According to LC-ωPBE-D3(BJ)/SMD//B3LYP-D4 with no outer waters and a literature proton hydration energy, the aqueous equilibrium [Cr(C3H3O4)(H2O)4]²⁺ ⇌ [Cr(C3H2O4)(H2O)4]⁺ + H⁺ (ligand, in any protonation state: malonate) (remark: the same calculation in ωB97M-V/SMD missed its lab check; the method's mean absolute error on like measurements is 4.1 log units) has an acid ionization constant (pK_a) at 25 °C of -5.0.
At the r²SCAN-D4/SMD//B3LYP-D4 with 12 explicit outer waters level, the aqueous-phase deprotonation step [MoO2(C2HO4)2(H2O)] → [MoO2(C2H2O4)(C2O4)(OH)]⁻ + H⁺ (ligand, in any protonation state: oxalate) (remark: the same calculation in ωB97M-V/SMD missed its lab check; the method's mean absolute error on like measurements is 2.6 log units) shows an acid ionization constant (pK_a) at 25 °C of -4.5.